Crystal & Symmetry & Method & Result \\
\hline
CaMn2Si2C & P4/mmm & DFT (r2SCAN) & ε_2 at 3 eV excluding the intraband (Drude) term 13; ε_2 at 5 eV excluding the intraband (Drude) term 7.7 \\
monoclinic CoNiIr2 & C2/m & DFT (r2SCAN) & ε_2 at 3 eV excluding the intraband (Drude) term 18; ε_2 at 5 eV excluding the intraband (Drude) term 6.2 \\
tetragonal Ba3LaB24 & P4/mmm & DFT (r2SCAN) & ε_2 at 3 eV excluding the intraband (Drude) term 5.5; ε_2 at 5 eV excluding the intraband (Drude) term 7.7 \\
tetragonal Pd5Pt4 & I4/mmm & DFT (r2SCAN) & ε_2 at 0.5 eV excluding the intraband (Drude) term 85; ε_2 at 0.75 eV excluding the intraband (Drude) term 46; ε_2 at 1 eV excluding the intraband (Drude) term 34; ε_2 at 1.25 eV excluding the intraband (Drude) term 27; ε_2 at 1.5 eV excluding the intraband (Drude) term 22; ε_2 at 2 eV excluding the intraband (Drude) term 16 \\
orthorhombic BaAu2In & Pnma & DFT (r2SCAN) & ε_2 at 0.5 eV excluding the intraband (Drude) term 58; ε_2 at 0.75 eV excluding the intraband (Drude) term 60; ε_2 at 1 eV excluding the intraband (Drude) term 45; ε_2 at 1.25 eV excluding the intraband (Drude) term 25; ε_2 at 1.5 eV excluding the intraband (Drude) term 19; ε_2 at 2 eV excluding the intraband (Drude) term 14 \\
orthorhombic Ru2I5Br & Amm2 & r2SCAN+rVV10 & ε_2 at 0.5 eV excluding the intraband (Drude) term 2.4; ε_2 at 0.75 eV excluding the intraband (Drude) term 2.4; ε_2 at 1 eV excluding the intraband (Drude) term 1.5; ε_2 at 1.25 eV excluding the intraband (Drude) term 1.8; ε_2 at 1.5 eV excluding the intraband (Drude) term 4.4; ε_2 at 2 eV excluding the intraband (Drude) term 6.3 \\
tetragonal Sc5Ru4Ga & P4/mmm & DFT (r2SCAN) & ε_2 at 3 eV excluding the intraband (Drude) term 14; ε_2 at 5 eV excluding the intraband (Drude) term 12 \\
monoclinic La4GeTeSe2 & P2/m & r2SCAN+rVV10 & ε_2 at 0.5 eV excluding the intraband (Drude) term 12; ε_2 at 0.75 eV excluding the intraband (Drude) term 6.3; ε_2 at 1 eV excluding the intraband (Drude) term 3.3; ε_2 at 1.25 eV excluding the intraband (Drude) term 3.6; ε_2 at 1.5 eV excluding the intraband (Drude) term 5.9; ε_2 at 2 eV excluding the intraband (Drude) term 5.9 \\
YIrIn4Ga & P4/mmm & DFT (r2SCAN) & ε_2 at 3 eV excluding the intraband (Drude) term 13; ε_2 at 5 eV excluding the intraband (Drude) term 7.1 \\
tetragonal Ni2AgGa2 & P4/mbm & DFT (r2SCAN) & ε_2 at 0.5 eV excluding the intraband (Drude) term 29; ε_2 at 0.75 eV excluding the intraband (Drude) term 26; ε_2 at 1 eV excluding the intraband (Drude) term 22; ε_2 at 1.25 eV excluding the intraband (Drude) term 19; ε_2 at 1.5 eV excluding the intraband (Drude) term 18; ε_2 at 2 eV excluding the intraband (Drude) term 16 \\
orthorhombic NiBi3 & Pnma & r2SCAN+rVV10 & ε_2 at 0.5 eV excluding the intraband (Drude) term 93; ε_2 at 0.75 eV excluding the intraband (Drude) term 62; ε_2 at 1 eV excluding the intraband (Drude) term 50; ε_2 at 1.25 eV excluding the intraband (Drude) term 34; ε_2 at 1.5 eV excluding the intraband (Drude) term 28; ε_2 at 2 eV excluding the intraband (Drude) term 25 \\
NiIr4In5 & P4/mmm & DFT (r2SCAN) & ε_2 at 0.5 eV excluding the intraband (Drude) term 52; ε_2 at 0.75 eV excluding the intraband (Drude) term 32; ε_2 at 1 eV excluding the intraband (Drude) term 18; ε_2 at 1.25 eV excluding the intraband (Drude) term 18; ε_2 at 1.5 eV excluding the intraband (Drude) term 15; ε_2 at 2 eV excluding the intraband (Drude) term 12 \\
tetragonal PrMn2Si2 & I4/mmm & DFT (r2SCAN) & ε_2 at 3 eV excluding the intraband (Drude) term 13; ε_2 at 5 eV excluding the intraband (Drude) term 11 \\
tetragonal Ag2Au9In & P4/mmm & DFT (r2SCAN) & ε_2 at 3 eV excluding the intraband (Drude) term 8.4; ε_2 at 5 eV excluding the intraband (Drude) term 4.3 \\
Pt9AuAl2 & P4/mmm & DFT (r2SCAN) & ε_2 at 3 eV excluding the intraband (Drude) term 12; ε_2 at 5 eV excluding the intraband (Drude) term 5.5 \\
Sr2Pd6SiP & R-3m & DFT (r2SCAN) & ε_2 at 3 eV excluding the intraband (Drude) term 10; ε_2 at 5 eV excluding the intraband (Drude) term 4.7 \\
Mo5P4 & I4/m & DFT (r2SCAN) & ε_2 at 0.5 eV excluding the intraband (Drude) term 31; ε_2 at 0.75 eV excluding the intraband (Drude) term 24; ε_2 at 1 eV excluding the intraband (Drude) term 22; ε_2 at 1.25 eV excluding the intraband (Drude) term 21; ε_2 at 1.5 eV excluding the intraband (Drude) term 22; ε_2 at 2 eV excluding the intraband (Drude) term 24 \\
monoclinic ZnIn6Bi & C2/m & DFT (r2SCAN) & ε_2 at 0.5 eV excluding the intraband (Drude) term 159; ε_2 at 0.75 eV excluding the intraband (Drude) term 97; ε_2 at 1 eV excluding the intraband (Drude) term 69; ε_2 at 1.25 eV excluding the intraband (Drude) term 51; ε_2 at 1.5 eV excluding the intraband (Drude) term 42; ε_2 at 2 eV excluding the intraband (Drude) term 24 \\
Zr2SbAs & R3m & DFT (r2SCAN) & ε_2 at 3 eV excluding the intraband (Drude) term 13; ε_2 at 5 eV excluding the intraband (Drude) term 9.8 \\
La6In2CO & Fm-3m & DFT (r2SCAN) & ε_2 at 0.5 eV excluding the intraband (Drude) term 2.3; ε_2 at 0.75 eV excluding the intraband (Drude) term 19; ε_2 at 1 eV excluding the intraband (Drude) term 19; ε_2 at 1.25 eV excluding the intraband (Drude) term 32; ε_2 at 1.5 eV excluding the intraband (Drude) term 33; ε_2 at 2 eV excluding the intraband (Drude) term 18 \\
orthorhombic YAg6Sn6 & Immm & DFT (r2SCAN) & ε_2 at 3 eV excluding the intraband (Drude) term 13; ε_2 at 5 eV excluding the intraband (Drude) term 4.1 \\
SrMg22Zn6 & Fm-3m & DFT (r2SCAN) & ε_2 at 3 eV excluding the intraband (Drude) term 4.9; ε_2 at 5 eV excluding the intraband (Drude) term 1.3 \\
CaMg4Rh2 & P42/mnm & DFT (r2SCAN) & ε_2 at 0.5 eV excluding the intraband (Drude) term 41; ε_2 at 0.75 eV excluding the intraband (Drude) term 36; ε_2 at 1 eV excluding the intraband (Drude) term 41; ε_2 at 1.25 eV excluding the intraband (Drude) term 28; ε_2 at 1.5 eV excluding the intraband (Drude) term 22; ε_2 at 2 eV excluding the intraband (Drude) term 16 \\
Fe4Ni3 & I4/mmm & DFT (r2SCAN) & ε_2 at 0.5 eV excluding the intraband (Drude) term 41; ε_2 at 0.75 eV excluding the intraband (Drude) term 25; ε_2 at 1 eV excluding the intraband (Drude) term 21; ε_2 at 1.25 eV excluding the intraband (Drude) term 25; ε_2 at 1.5 eV excluding the intraband (Drude) term 22; ε_2 at 2 eV excluding the intraband (Drude) term 21 \\
orthorhombic Pr2Ni3Ge5 & Ibam & DFT (r2SCAN) & ε_2 at 3 eV excluding the intraband (Drude) term 14; ε_2 at 5 eV excluding the intraband (Drude) term 11 \\
tetragonal AgCuZnGeTe4 & I-4 & r2SCAN+rVV10 & ε_2 at 3 eV excluding the intraband (Drude) term 8.0; ε_2 at 5 eV excluding the intraband (Drude) term 9.7 \\
orthorhombic SrAu3Sb & Cmcm & r2SCAN+rVV10 & ε_2 at 3 eV excluding the intraband (Drude) term 8.3; ε_2 at 5 eV excluding the intraband (Drude) term 5.7 \\
tetragonal Y3AuZn2 & P4/mmm & DFT (r2SCAN) & ε_2 at 3 eV excluding the intraband (Drude) term 10; ε_2 at 5 eV excluding the intraband (Drude) term 4.8 \\
tetragonal ScHfNi2Sb2 & I-42d & DFT (r2SCAN) & ε_2 at 0.5 eV excluding the intraband (Drude) term 2.0; ε_2 at 0.75 eV excluding the intraband (Drude) term 0.75; ε_2 at 1 eV excluding the intraband (Drude) term 0.79; ε_2 at 1.25 eV excluding the intraband (Drude) term 1.8; ε_2 at 1.5 eV excluding the intraband (Drude) term 3.9; ε_2 at 2 eV excluding the intraband (Drude) term 11 \\
tetragonal Ta2RuB2 & P4/mnc & DFT (r2SCAN) & ε_2 at 0.5 eV excluding the intraband (Drude) term 64; ε_2 at 0.75 eV excluding the intraband (Drude) term 49; ε_2 at 1 eV excluding the intraband (Drude) term 41; ε_2 at 1.25 eV excluding the intraband (Drude) term 31; ε_2 at 1.5 eV excluding the intraband (Drude) term 23; ε_2 at 2 eV excluding the intraband (Drude) term 21 \\
tetragonal Ta2MoRh & P4/mmm & DFT (r2SCAN) & ε_2 at 3 eV excluding the intraband (Drude) term 20; ε_2 at 5 eV excluding the intraband (Drude) term 16 \\
rhombohedral YCu2Al & R-3m & DFT (r2SCAN) & ε_2 at 0.5 eV excluding the intraband (Drude) term 62; ε_2 at 0.75 eV excluding the intraband (Drude) term 47; ε_2 at 1 eV excluding the intraband (Drude) term 44; ε_2 at 1.25 eV excluding the intraband (Drude) term 21; ε_2 at 1.5 eV excluding the intraband (Drude) term 15; ε_2 at 2 eV excluding the intraband (Drude) term 13 \\